SiH2Cl2(ads) → SiHCl2(ads) + H(ads) on Si-terminated NiSi2(111), CH2CHCH2-precovered at 5.2 nm⁻² (in-plane cell area 1.15 nm²) was studied in harmonic transition-state theory on RPBE//rev-vdW-DF2 (remark: the surface itself rearranges; the layer has a lower arrangement that the search missed; the barrier may be too high, as the path starts above the reactants' lowest state; the layer rearranges into a higher form than its reference, and a lower one may exist; the search may have missed a lower arrangement of the layer), where its log10 of the reverse rate coefficient in s⁻¹ per surface site at 300 °C, for unit coverages of the reacting species equals -3.2.

Within PBEsol, Mo solute at the Σ3 (111)[1-10] STGB in fcc Rh (0.75 nm² per solute atom) (remark: the same calculation in r2SCAN missed its lab check) is found to have a solute binding energy at the most stable site relative to a substitutional site in bulk Rh, negative if bound of -0.06 eV.

The reaction Si-H + HCl → Si-Cl + H2 of one molecule with one Si-H bond in a-Si:H (10% H, H12Si108 cell) (single Si–H bond (1.49 Å) chosen for a low TS energy, attacked Si with neighbours H at 1.49, Si at 2.40, Si at 2.44, Si at 2.47 Å, leaving H with 1 Si neighbours) was studied in r2SCAN on r2SCAN+rVV10 geometries (remark: the same calculation in r2SCAN+rVV10 missed its lab check on reaction energies; a learned potential made the glass; some cells of the glass have a lower form), where its energy change on reaction (starting from the free gas and the empty glass, by-product lost to the gas phase, negative if energetically favoured) equals -0.45 eV.

A Be–P defect pair (Be_In–P_In) in zinc-blende indium phosphide (F-43m) (charge -1, Cs symmetry, local vibrational mode: the 5th highest of 13 found about its light atoms) was studied in r2SCAN (remark: further local modes may be missing; the cell may be too small; may lie within the host's longitudinal optical band), where its fractional contribution of the defect's phosphorus atom to the kinetic energy of the mode equals 0.20, its mode KE fraction on one P at 2.24 Å from defect Be (higher of 2 values) equals 0.19, its mode KE fraction on P at 2.32 Å from the defect P (maximum over 2 such atoms) equals 0.09, its E_kin(atom)/E_kin(mode) for P at 2.32 Å from the defect P (smaller ratio of 2 such atoms) equals 0.08, its lesser of the fractional contributions to the mode kinetic energy from the 2 P neighbours 2.24 Å away from the Be of the defect equals 0.04 and its mode KE fraction on one P at 2.26 Å from defect Be (higher of 2 values) equals 0.04.

the reaction Ni(dmap)2* → Ni(CH3N(CH3)CHCH(CH3)O)(dmap)* + H* on Ni/Si-terminated NiSi(111) precovered with 2.6 H per nm² (1.54 nm² cell, dmap: 1-dimethylamino-2-propoxide) was studied in RPBE//rev-vdW-DF2 (remark: further bonds break past the saddle), where its transition-state energy relative to the adsorbed reactant equals 2.29 eV and its transition-state energy relative to the gas-phase reactant equals 0.41 eV.

Within DD-PBE0 on HSE06 geometries, Ca on Ga's site next to F on O's site in beta-Ga2O3 (C2/m) (charge +1, spin 1/2, on the O site with 3 Ga at a mean 1.91 Å and the Ga site with 6 O at a mean 2.00 Å, about C1 symmetry, nucleus: Ga with 4 O at 1.80 to 1.90 Å, 1.9 Å from the atom with the most spin) (remark: the isotropic part lacks core polarization) is found to have a gallium-69 contact hyperfine constant of -73.2 MHz and a dipolar hyperfine coupling T(⁶⁹Ga) (A∥ = A_iso + 2T) of 2.04 MHz.

Within ωB97M-V/C-PCM//B3LYP-D4, Si-C bond breaking by F⁻ in the water-solvated SiF3-CH3 cluster model of a low-dielectric-constant organosilicate (6 additional explicit water molecules, 1 M etchant, associative mechanism) (remark: this method missed its lab check) is found to have an activation free energy at 25 °C (largest rise from the reactants or any earlier minimum) of 122.7 kJ mol⁻¹ and a base-10 logarithm of the per-bond Eyring rate in s⁻¹ at 25 °C and an etchant concentration of 1 mol L⁻¹ of -8.7.

O diffusion into the Ru(10-11) surface (1.5 O/nm², most stable site at depth ≤ 2.15 Å → most stable site at 2.15–4.3 Å depth) was studied in RPBE + harmonic transition-state theory on rescaled rev-vdW-DF2 geometries and vibrations (remark: the same calculation in rev-vdW-DF2 missed its lab check), where its decadic logarithm of the 200 °C rate coefficient in s⁻¹ equals -10.2, its decadic logarithm of the 300 °C rate coefficient in s⁻¹ equals -6.1 and its decadic logarithm of the 400 °C rate coefficient in s⁻¹ equals -3.3.

Within PBEsol, Se diffusion along the coincidence-site-lattice interface between Rh(111) and Al-terminated α-Al2O3(0001) (3:1 coincidence cell, rotation angle 30°, Al2O3 strained by -2.2% and -2.2%) (remark: the same calculation in r2SCAN missed its lab check; an idealized interface; the cell's two interfaces act on each other across the thin layer) is found to have an energy of the segregated solute minus that at its most stable site in bulk Rh of -0.94 eV.

Within r2SCAN, O vacancy near the amorphous HfO2/amorphous SiO2 interface (1.5 Å deep in a-SiO2, measured from interface 1) (remark: one site in one model; one charge is only metastable; the carrier is trapped on other atoms nearby; the same calculation in HSE06 missed its lab check) is found to have an E_t − E_v (-1/-2), a-HfO2 of 4.57 eV.

An isolated [100] nanowire with a diameter of 0.47 nm, made of cubic osmium monosilicide (OsSi) (Pm-3m) (4-atom Os2Si2 repeat unit) was studied in r2SCAN (remark: magnetic here, unlike the bulk, perhaps spuriously; another spin state competes), where its electronic density of states at the Fermi energy, N(E_F) equals 0.596 states/(eV atom).

Within BEEF-vdW on rev-vdW-DF2 geometries, an ordered monolayer of the phosphonic acid C2H7O3P (R-PO(OH)2 → RPO3H* + ½ H2, R = ethyl) on bare Ag(111) (3.47 molecules per nm², 1 per cell) (remark: not checked against measurements) is found to have an energy of reaction per attached molecule starting from the unfunctionalised substrate and the gas (negative if downhill) of -0.81 eV and a work function of the bare surface of 4.68 eV.

One Kr atom in amorphous Al3O3N (at one cell's lowest site, centred 2.48 Å from the nearest atom of the undisturbed glass, closest contact Kr to O 2.75 Å) was studied in rev-vdW-DF2 on r2SCAN+rVV10 geometries (remark: not checked against measurements; a learned potential made the glass), where its solution energy (relative to the free gas, negative if bound) equals 1.75 eV.

O_i point defect near the SiO2-on-Si3N4 interface (in a-Si3N4, 1.4 Å from interface 2, bonded to 2 Si when q = +2 and to 2 Si when q = -2, E_F − E_VBM(a-Si3N4) = 0, O2 molecular reference) was studied in HSE06 (remark: one site in one model; not checked against measurements), where its formation energy, charge state 0 equals -0.13 eV.

Within B3LYP-D4/C-PCM with no outer waters, the neutral complex [Ru(H2PO4)(OH)3(H2O)2] in water (octahedral, triplet, ligand bound by 1 phosphoryl O, protonated at phosphoryl O ×2; ligand, in any protonation state: phosphate) is found to have a d(Ru–O_phosphoryl) of 2.041 Å, a shortest distance from Ru to a coordinated hydroxide oxygen of 1.897 Å, a longest Ru–O(hydroxide) bond length of 1.960 Å, a shortest ruthenium–water bond length of 2.130 Å and a Ru–H2O bond length (max) of 2.168 Å.

The open step along [11-2] on the Ti-ended (111) surface of TiN (Fm-3m) (unreconstructed, one layer high, from the vicinal (153) surface with terraces 4.5 Å wide, second lowest-energy edge termination in PBEsol at midway chemical potentials, whose least coordinated atom is Ti with 2 neighbours, stoichiometric) was studied in RPBE on rescaled PBEsol geometries (remark: such dipoles came out smaller than the few measured ones), where its step dipole per period along the edge (positive values lower the work function) equals 0.951 D.